Calculated properties

compound	space group	system	method	remark	²⁹Si isotropic hyperfine coupling constant [MHz]	anisotropic ²⁹Si hyperfine constant b (A∥ = a + 2b) [MHz]
4H-silicon carbide	P6_3mc, No. 186	pair made of a carbon vacancy and a substitutional oxygen impurity at the carbon site, 4H polytype, charge +1, spin 1/2, on the hexagonal site of C and the quasi-cubic site of C, about Cs symmetry, nucleus: Si with 2 C at 2.02 to 2.03 Å and 3 Si at 2.35 to 2.63 Å, 2.62 Å from the atom with the most spin	HSE06	the isotropic part lacks core polarization	95.9	-8.32
β-Si3N4	P63/m	Y on Si's site, charge -2, spin 1/2, about Cs symmetry, nucleus: Si with 4 N at 1.65 to 1.81 Å, 2.9 Å from the atom with the most spin, mean of 2 alike	DD-PBE0 on HSE06 geometries	this charge is never the stable one; the isotropic part lacks core polarization	-8.37	-12.1
sinoite (disilicon dinitride oxide)	-	pair made of an oxygen vacancy and antisite nitrogen on the oxygen sublattice, charge 0, spin 1/2, about Cs symmetry, nucleus: Si with 4 N at 1.69 to 1.73 Å, 1.69 Å from the atom with the most spin, mean of 2 alike	DD-PBE0 on HSE06 geometries	the isotropic part lacks core polarization	33.7	-1.09
diamond cubic silicon	Fd-3m, No. 227	pair made of oxygen in an interstitial position and hydrogen in an interstitial position, charge 0, spin 1/2, about Cs symmetry, nucleus: Si with 1 O at 1.65 Å and 3 Si at 2.33 to 2.35 Å, 4.47 Å from the atom with the most spin	r2SCAN on HSE06 geometries	this charge is never the stable one; probably depends on the cell's size; the isotropic part lacks core polarization	-19.1	-0.78
alpha-quartz SiO2	P3221	interstitial C, charge +1, spin 1/2, about C1 symmetry, nucleus: Si with 3 O at 1.58 to 1.59 Å and 1 C at 2.00 Å, 2.64 Å from the atom with the most spin	HSE06	a lower, rearranged state exists; the isotropic part lacks core polarization	-158	-15.2